Simulation summary

Q: What does r2SCAN+rVV10 give for the etch step (*N)2(*NH)Si(NH2) + HF(g) + H2O(g) → (*N)2(*NH)SiF + H2O(g) + NH3(g) (HF replacing NH2, with H2O as the proton's relay) on Si3N4 (amorphous, surface NH2: 4.3 nm⁻², surface NH: 4.3 nm⁻²) (at the Si that starts bonded to N at 1.71, N at 1.71, N at 1.81 and N at 1.85 Å, whose 1.71 Å bond breaks, 1.16 nm² cell) (remark: one patch of a glass that a learned potential made; one site of one small amorphous model; the saddle covers only part of the step; the surface is metastable, as it has a lower form)?
A: The ZPE correction to Ea (adsorbed state → TS) is 0.05 eV and the ΔE_ZPE of the transition state vs. separated reactants is 0.24 eV.

Task: estimate the r2SCAN+rVV10 result for the reaction O-Zr(C5H5)(OH)2* + H2O → O-Zr(OH)3* + CpH (co-reactant's ligand exchange; following O-H* + ZrCp(NMe2)3 → O-Zr(C5H5)(NMe2)2* + HNMe2 and then O-Zr(C5H5)(NMe2)2* + H2O → O-Zr(C5H5)(NMe2)(OH)* + HNMe2 and then O-Zr(C5H5)(NMe2)(OH)* + H2O → O-Zr(C5H5)(OH)2* + HNMe2; the grafted Zr is bonded to one O of the surface) on α-cristobalite SiO2(101) with 4.9 single silanols per nm² (1.63 nm² cell).
Answer: ΔZPE (adsorbed reactants → transition state) -0.17 eV, change in zero-point energy from the separated reactants to the transition state -0.05 eV, ΔZPE of adsorption prior to reaction 0.12 eV and change in zero-point energy from isolated reactants to isolated products 0.01 eV